| compound | system | theory | remark | thermochemical reaction threshold ΔE(0 K) [eV] |
|---|---|---|---|---|
| gas-phase dissociative ionization e⁻ + GeMe2(CF3) → GeMe2 + CF3⁺ + 2 e⁻ | - | PBE0-D3(BJ)//ωB97X-D3(BJ) | not checked against measurements; a structure keeps a stray imaginary mode | 11.18 |
| the gas-phase dissociative ionization e⁻ + TeH(vinyl) → Te(vinyl)⁺ + H + 2 e⁻ | - | PBE0-D3(BJ)//ωB97X-D3(BJ) | not checked against measurements | 10.79 |
| the gas-phase dissociative ionization e⁻ + Ru(C4H6)(CO) → Ru(CO) + 1,3-C4H6⁺ + 2 e⁻ | ligand: butadiene | B2GP-PLYP-D3(BJ)//ωB97X-D3(BJ) | not checked against measurements | 11.64 |
| the gas-phase dissociative electron attachment e⁻ + MnOBr2 → MnOBr + Br⁻ | - | CCSD(T)//ωB97X-D3(BJ) | not checked against measurements; some of this molecule's thresholds have a large triples correction; spin-contaminated | -0.91 |
| the gas-phase ion-pair formation e⁻ + Mo(PhEt)(CO)2 → Mo(PhEt)(CO)⁻ + CO⁺ + e⁻ | PhEt: ethylbenzene | B2GP-PLYP-D3(BJ)//ωB97X-D3(BJ) | not checked against measurements | 15.38 |
| the gas-phase dissociative ionization e⁻ + C2H3F → CHF=CH⁺ (rearranged) + H + 2 e⁻ | parent molecule: fluoroethylene | r2SCAN-D4//ωB97X-D3(BJ) | - | 13.41 |
| gas-phase dissociative electron attachment e⁻ + GePhCl3 → GePhCl2 + Cl⁻ | - | r2SCAN-D4//ωB97X-D3(BJ) | not checked against measurements | 0.31 |
| reaction PtS2(g) + e⁻ → PtS⁺(g) + S⁻(g) + e⁻ | - | CCSD(T)//ωB97X-D3(BJ) | not checked against measurements | 10.76 |
| gas-phase EI fragmentation pathway NbF5(OH2) + e⁻ → NbF4(OH2) + F⁺ + 2e⁻ | - | B2GP-PLYP-D3(BJ)//ωB97X-D3(BJ) | not checked against measurements | 22.76 |
| neutral loss of CO on electron ionization of gaseous FeF(CO)3 (products: FeF(CO)2⁺ + CO + 2 e⁻) | - | r2SCAN-D4//ωB97X-D3(BJ) | not checked against measurements; a ground state's spin is unsure | 9.29 |
| the gas-phase dissociative ionization e⁻ + Zr(OtBu)4 → Zr(OtBu)3⁺ + OtBu + 2 e⁻ | - | PBE0-D3(BJ)//ωB97X-D3(BJ) | not checked against measurements | 10.38 |
| gas-phase dissociative electron attachment e⁻ + SnCl3(OMe) → SnCl3⁻ + OCH3 | - | B2GP-PLYP-D3(BJ)//ωB97X-D3(BJ) | not checked against measurements | -1.06 |
| e + CaO → Ca+ + O- + e (ion-pair production, gas phase) | - | ωB97M-V//ωB97X-D3(BJ) | not checked against measurements | 8.54 |
| dissociative ionization of gaseous RuF3(NH2) by electron impact to give RuF3 + NH2⁺ + 2 e⁻ | - | CCSD(T)//ωB97X-D3(BJ) | not checked against measurements; a ground state's spin is unsure | 13.62 |
| reaction MoOFCl(g) + e⁻ → MoFCl⁺(g) + O(g) + 2e⁻ | - | CCSD(T)//ωB97X-D3(BJ) | not checked against measurements; some of this molecule's thresholds have a large triples correction | 15.56 |
| dissociative electron attachment to gas-phase BClI yielding BCl⁻ + I | - | CCSD(T)//ωB97X-D3(BJ) | not checked against measurements | 1.82 |
| gas-phase EI fragmentation pathway IrO4 + e⁻ → IrO3 + O⁺ + 2e⁻ | - | B2GP-PLYP-D3(BJ)//ωB97X-D3(BJ) | not checked against measurements; the double hybrid and the other functionals disagree; spin-contaminated | 17.42 |
| neutral loss of CHCl on electron ionization of gaseous C2HCl3 (products: CCl2⁺ + CHCl + 2 e⁻) | parent molecule: trichloroethylene | PBE0-D3(BJ)//ωB97X-D3(BJ) | a ground state's spin is unsure | 14.98 |
| gas-phase ion-pair formation e⁻ + RuCp(allyl)(CO) → RuCp(CO)⁺ + allyl⁻ + e⁻ | - | ωB97M-V//ωB97X-D3(BJ) | not checked against measurements | 9.47 |
| gas-phase dissociative ionization e⁻ + IrMeF3 → IrMeF2 + F⁺ + 2 e⁻ | - | ωB97M-V//ωB97X-D3(BJ) | not checked against measurements; a ground state's spin is unsure | 20.16 |
| gas-phase dissociative electron attachment e⁻ + SiH2(SiMe3) → SiH(SiMe3)⁻ + H | - | PBE0-D3(BJ)//ωB97X-D3(BJ) | not checked against measurements | 1.63 |
| dissociative attachment (e + Ga(OSiH3) → SiH3O⁻ + Ga, gas phase) | - | CCSD(T)//ωB97X-D3(BJ) | not checked against measurements | 1.85 |
| the gas-phase dissociative electron attachment e⁻ + GeH(GeH3) → GeH⁻ + GeH3 | - | CCSD(T)//ωB97X-D3(BJ) | not checked against measurements | 1.17 |
| gas-phase EI fragmentation pathway BH(NH3) + e⁻ → B(NH3) + H⁺ + 2e⁻ | - | ωB97M-V//ωB97X-D3(BJ) | not checked against measurements; a ground state's spin is unsure | 17.12 |
| gas-phase dissociative ionization e⁻ + RhMeCl2 → RhCl2 + CH3⁺ + 2 e⁻ | - | r2SCAN-D4//ωB97X-D3(BJ) | not checked against measurements; a ground state's spin is unsure | 12.27 |
| gas-phase dissociative electron attachment e⁻ + NiCpF → NiCp + F⁻ | - | ωB97M-V//ωB97X-D3(BJ) | not checked against measurements | 1.78 |
| reaction LaCl3(C2H4)(g) + e⁻ → LaCl2(C2H4)⁺(g) + Cl(g) + 2e⁻ | - | PBE0-D3(BJ)//ωB97X-D3(BJ) | not checked against measurements | 10.84 |
| gas-phase ion-pair formation e⁻ + In(O)Me → InMe⁺ + O⁻ + e⁻ | - | B2GP-PLYP-D3(BJ)//ωB97X-D3(BJ) | not checked against measurements | 9.40 |
| reaction CF2I(g) + e⁻ → CFI⁺(g) + F⁻(g) + e⁻ | - | r2SCAN-D4//ωB97X-D3(BJ) | not checked against measurements | 10.18 |
| gas-phase ion-pair formation e⁻ + GeCpCl3 → GeCl3⁻ + Cp⁺ + e⁻ | - | r2SCAN-D4//ωB97X-D3(BJ) | not checked against measurements | 6.79 |
| gas-phase dissociative electron attachment e⁻ + InH3(PMe3) → InH2(PMe3)⁻ + H | - | r2SCAN-D4//ωB97X-D3(BJ) | not checked against measurements | 2.13 |
| gas-phase dissociative electron attachment e⁻ + SnEtCl2 → SnEtCl⁻ + Cl | - | B2GP-PLYP-D3(BJ)//ωB97X-D3(BJ) | not checked against measurements | 1.35 |